Within rev-vdW-DF2, ZnGeO₂ (C2/m) (under an applied pressure of 4.5 GPa) is found to have a longest distance from Zn to its first shell of neighbours of 2.223 Å and a change in volume of -5.014 %.
Sn5ZnO6 (Pmm2) (+2% uniaxial strain along [010]) was studied in r²SCAN+D3(BJ), where its longest distance from Zn to its first shell of neighbours equals 2.042 Å and its mean transverse strain equals -0.861 %.
Within DFT (PBEsol), CdZnW2O8 (P2) (+1.5% biaxial strain in the (010) plane) is found to have a longest distance from Zn to its first shell of neighbours of 2.267 Å and a strain normal to the (010) plane of -1.734 %.
Within DFT (LDA), BeCd₄Zn₃Te₈ (Pm) ((100) biaxial strain, ε = -2%) is found to have a longest distance from Zn to its first shell of neighbours of 2.652 Å and a strain normal to the (100) plane of 1.840 %.
Within DFT (PBE), ZnWO4 (P2/c) (+1% uniaxial strain along [010]) is found to have a longest distance from Zn to its first shell of neighbours of 2.295 Å and a mean transverse strain of -0.267 %.
CdMg2ZnO4 (Amm2) (-1.2% biaxial strain in the (001) plane) was studied in DFT (PBEsol), where its longest distance from Zn to its first shell of neighbours equals 2.019 Å and its strain normal to the (001) plane equals 1.202 %.
AuZn₂Ga₂ (Ccc2) ((010) biaxial strain, ε = -0.5%) was studied in DFT (PBE), where its longest distance from Zn to its first shell of neighbours equals 3.067 Å.
MgZn₃S₄ (Pmm2) ((001) biaxial strain, ε = +2%) was studied in DFT (PBE), where its longest distance from Zn to its first shell of neighbours equals 2.386 Å and its strain normal to the (001) plane equals -2.503 %.
HgZnPI (Pmm2) (+2% biaxial strain in the (001) plane) was studied in DFT (PBEsol), where its longest distance from Zn to its first shell of neighbours equals 2.338 Å and its strain normal to the (001) plane equals -2.199 %.
Within DFT (PBE), Zn₄Sn₂SiGeN₈ (P1) ((001) biaxial strain, ε = -2%) is found to have a longest distance from Zn to its first shell of neighbours of 2.129 Å and a strain normal to the (001) plane of 1.590 %.
Zn₂GeSiN₄ (Pc) ((100) biaxial strain, ε = +1%) was studied in DFT (PBE), where its longest distance from Zn to its first shell of neighbours equals 2.136 Å and its strain normal to the (100) plane equals -0.454 %.
Within DFT (PBEsol), CaCdZn₂O₄ (Amm2) ((010) biaxial strain, ε = +3%) is found to have a longest distance from Zn to its first shell of neighbours of 2.039 Å and a strain normal to the (010) plane of -3.844 %.
Within DFT (PBEsol), Sc₂PtCdZn₂ (Amm2) is found to have a longest distance from Zn to its first shell of neighbours of 3.125 Å.
Within DFT (PBEsol), CdZn2O3 (Imm2) (+1% biaxial strain in the (001) plane) is found to have a longest distance from Zn to its first shell of neighbours of 1.987 Å and a strain normal to the (001) plane of -1.643 %.
Mg₃Zn₅S₈ (Pm) ((100) biaxial strain, ε = +1%) was studied in DFT (r2SCAN), where its longest distance from Zn to its first shell of neighbours equals 2.378 Å and its strain normal to the (100) plane equals -0.900 %.
Within DFT (PBEsol), Rb₂Zn₃GeAs₄ (C222) ((001) biaxial strain, ε = -1%) is found to have a longest distance from Zn to its first shell of neighbours of 2.898 Å and a strain normal to the (001) plane of 0.837 %.